Computed values

We ran r2SCAN meta-GGA on trigonal Mn3Ru6Sn2Sb (P-3m1) and found that its V/N is 14.9 A^3/atom.